First-principles data

HfS₂Cl₂ (C2/m, monoclinic) by rev-vdW-DF2 -> electron effective mass 1.02 m₀